{"formula": "bare TiN(100)", "case": "(1-ethyl-1,4-cyclohexadiene)(ethylbenzene)ruthenium adsorbed on a full inhibitor layer of bis(dimethylamino)dimethylsilane (bound by SiMe2(NMe2)2 → SiC4H12N* + C2H6N*; 1.1 per nm²), less one molecule per cell,, 1.78 nm² cell, gas at 10 Pa", "xc": "transition-state theory on rev-vdW-DF2//r²SCAN+rVV10", "remark": "not checked against measurements; with estimated vibrations", "log10 of the fractional coverage of physisorbed or chemisorbed intact molecules in equilibrium with the gas at 250 °C, not counting reactions": -4.9}
{"formula": "bare Ru(0001)", "case": "(cyclopentadienyl)tris(dimethylamido)hafnium adsorbed on a full inhibitor layer of acetic acid (bound by AcOH → C2H3O2* + ½ H2; 7.6 per nm²), less one molecule per cell,, 1.57 nm² cell, gas at 10 Pa", "xc": "transition-state theory on r²SCAN+rVV10", "remark": "not checked against measurements; with estimated vibrations", "log10 of the fractional coverage of physisorbed or chemisorbed intact molecules in equilibrium with the gas at 250 °C, not counting reactions": -9.8}
{"formula": "a-HfO2 slab with 6.7 surface OH per nm²", "case": "H2 adsorbed on a full inhibitor layer of 3-hexyne (bound by hexyne + H* → C6H11*; 2.5 per nm²), 1.19 nm² slab cell, gas phase at 10 Pa", "xc": "transition-state theory on HSE06-D3(BJ)//r²SCAN+rVV10", "remark": "r2SCAN+rVV10 missed its lab check on layers' densities and losses; one patch of a glass that a learned potential made", "log10 of the fractional coverage of physisorbed or chemisorbed intact molecules in equilibrium with the gas at 250 °C, not counting reactions": -8.6}
{"formula": "a-Al2O3 slab with 7.2 surface OH per nm²", "case": "bis(cyclopentadienyl)dihydridomolybdenum adsorbed on a full inhibitor layer of (dimethylamino)trimethylsilane (bound by SiMe3(NMe2) + H* → SiC3H9* + C2H7N; 2.7 per nm²), less one molecule per cell,, 1.11 nm² slab cell, gas phase at 10 Pa", "xc": "transition-state theory on rev-vdW-DF2//r²SCAN+rVV10", "remark": "not checked against measurements; one patch of a glass that a learned potential made; the slab has a lower form; with estimated vibrations", "log10 of the fractional coverage of physisorbed or chemisorbed intact molecules in equilibrium with the gas at 250 °C, not counting reactions": -6.5}
{"formula": "SiOCH model surface of methylated a-SiO2 (2.8 Si-CH3/nm², 1.4 OH/nm²)", "case": "tetrakis(ethylmethylamido)hafnium adsorbed, 1.45 nm² slab cell, gas phase at 10 Pa", "xc": "transition-state theory on r²SCAN+rVV10", "remark": "not checked against measurements; one patch of a glass that a learned potential made; the slab may have a lower form", "log10 of the fractional coverage of physisorbed or chemisorbed intact molecules in equilibrium with the gas at 250 °C, not counting reactions": -6.7}
{"formula": "bare Mo(110)", "case": "Mo(CO)6 adsorbed on a full inhibitor layer of isopropanol (bound by iPrOH → C3H7O* + ½ H2; 3.9 per nm²), less one molecule per cell,, 1.54 nm² cell, gas at 10 Pa", "xc": "transition-state theory on rev-vdW-DF2//r²SCAN+rVV10", "remark": "not checked against measurements; with estimated vibrations", "log10 of the fractional coverage of physisorbed or chemisorbed intact molecules in equilibrium with the gas at 250 °C, not counting reactions": -11.8}
{"formula": "amorphous Si3N4 surface with 4.3 NH2 nm⁻² and 4.3 NH nm⁻²", "case": "bis(cyclopentadienyl)ruthenium adsorbed on a full inhibitor layer of acetylacetone (enol) (bound by Hacac + NH2* → C5H7O2* + NH3; 3.4 per nm²), 1.16 nm² slab cell, gas phase at 10 Pa", "xc": "transition-state theory on rev-vdW-DF2//r²SCAN+rVV10", "remark": "not checked against measurements; one patch of a glass that a learned potential made; the slab has a lower form; with estimated vibrations", "log10 of the fractional coverage of physisorbed or chemisorbed intact molecules in equilibrium with the gas at 250 °C, not counting reactions": -7.9}
{"formula": "clean W(110)", "case": "WCl5 adsorbed on a full inhibitor layer of acetic acid (bound by AcOH → C2H3O2* + ½ H2; 7.4 per nm²), 1.48 nm² slab cell, gas phase at 10 Pa", "xc": "transition-state theory on r²SCAN+rVV10", "remark": "not checked against measurements; the adsorbed precursor is ionized, so this holds only at about one per cell; with estimated vibrations", "log10 of the fractional coverage of physisorbed or chemisorbed intact molecules in equilibrium with the gas at 400 °C, not counting reactions": -4.1}
{"formula": "clean Cu(111)", "case": "tetrakis(dimethylamido)hafnium adsorbed on a full inhibitor layer of ethanethiol (bound by EtSH → C2H5S* + ½ H2; 6.1 per nm²), 1.48 nm² slab cell, gas phase at 10 Pa", "xc": "transition-state theory on optB88-vdW//r²SCAN+rVV10", "remark": "not checked against measurements; with estimated vibrations", "log10 of the fractional coverage of physisorbed or chemisorbed intact molecules in equilibrium with the gas at 250 °C, not counting reactions": -9.4}
{"formula": "a-TiO2 slab with 4.1 surface OH per nm²", "case": "bis(ethylcyclopentadienyl)ruthenium adsorbed on a full inhibitor layer of aniline (bound by aniline + OH* → C6H6N* + H2O; 2.7 per nm²), 1.46 nm² slab cell, gas phase at 10 Pa", "xc": "transition-state theory on rev-vdW-DF2//r²SCAN+rVV10", "remark": "not checked against measurements; one patch of a glass that a learned potential made; with estimated vibrations", "log10 of the fractional coverage of physisorbed or chemisorbed intact molecules in equilibrium with the gas at 250 °C, not counting reactions": -5.3}
{"formula": "native copper oxide modeled as Cu2O(100) with 5.6 bridging OH nm⁻²", "case": "tetrakis(dimethylamido)hafnium adsorbed on a full inhibitor layer of ethanol (bound by EtOH + OH* → C2H5O* + H2O; 5.6 per nm²), less one molecule per cell,, 1.43 nm² slab cell, gas phase at 10 Pa", "xc": "transition-state theory on HSE06-D3(BJ)//r²SCAN+rVV10", "remark": "not checked against measurements; with estimated vibrations", "log10 of the fractional coverage of physisorbed or chemisorbed intact molecules in equilibrium with the gas at 250 °C, not counting reactions": -9.1}